First-principles data

AgCu₄Au (space group No. 216) by TM → average volume per atom 13.2 Å3/atom